DFT (PBEsol) gives BaAg2SnSe3Te (P1) a cell parameter a of 6.616 angstrom, a b-axis lattice constant of 6.618 angstrom and a unit cell dimension c of 6.750 angstrom.

DFT (r2SCAN) predicts that Au substituting for Pd in PtPd2In (P4/mmm) (6.25% Au) has a cell parameter a of 4.031 angstrom, a unit cell dimension c of 3.987 angstrom, a mean dopant-site bond length (CN = 12) of 2.857 angstrom and a relative change in mean atomic volume of 0.511 %.

DFT (r2SCAN) gives a calcium-for-iridium substitution (Ca<sub>Ir</sub>) in L10 NbIr (on 1 of 16 sublattice sites) a cell parameter a of 2.891 angstrom, a unit cell dimension c of 3.875 angstrom, a mean dopant-site bond length (CN = 12) of 2.960 angstrom and a relative change in mean atomic volume of 2.305 %.

DFT (r2SCAN) gives an antimony-for-bismuth substitution (Sb<sub>Bi</sub>) in Ti<sub>6</sub>PdBi (No. 200) (on 1 of 4 sublattice sites) a cell parameter a of 5.152 angstrom, a mean dopant-site bond length (CN = 12) of 2.876 angstrom and a relative change in mean atomic volume of -0.592 %.